Computed values

- tetragonal CuHg<sub>2</sub>BS<sub>4</sub> (space group I-4, no. 82): r2SCAN net magnetization 0.0 Bohr magnetons per atom
- orthorhombic Fe<sub>48</sub>Sn<sub>15</sub>As (space group Fmm2, no. 42): r2SCAN net magnetization 2.0 Bohr magnetons per atom
- tetragonal BaPdIn<sub>6</sub> (space group P4/mmm, no. 123): r2SCAN net magnetization 0.0 Bohr magnetons per atom
- monoclinic Pd<sub>4</sub>AuB (space group C2/m, no. 12): r2SCAN net magnetization 0.0 Bohr magnetons per atom
- ZrPd3Si3 (space group Cmcm): r2SCAN net magnetization 0.0 Bohr magnetons per atom
- orthorhombic Ca<sub>3</sub>MgIn<sub>2</sub> (space group Cmmm, no. 65): r2SCAN net magnetization 0.0 Bohr magnetons per atom
- Sc5SeS4 (space group R-3m): r2SCAN+rVV10 net magnetization 0.0 Bohr magnetons per atom
- cubic Hf<sub>7</sub>RuPd<sub>16</sub>Sn<sub>8</sub> (space group Fm-3m, no. 225): r2SCAN net magnetization 0.1 Bohr magnetons per atom
- tetragonal Sr<sub>2</sub>Zn<sub>3</sub>As<sub>2</sub>O<sub>2</sub> (space group I4/mmm, no. 139): r2SCAN net magnetization 0.0 Bohr magnetons per atom
- orthorhombic BiTi<sub>8</sub>O<sub>7</sub> (space group Cmmm, no. 65): r2SCAN (remark: the magnetic order is undecided) net magnetization 0.1 Bohr magnetons per atom
- Ag2ZnF4 (space group Pbam): r2SCAN+rVV10 net magnetization 0.0 Bohr magnetons per atom
- orthorhombic Y<sub>2</sub>TlPb<sub>3</sub> (space group Cmmm, no. 65): r2SCAN net magnetization 0.0 Bohr magnetons per atom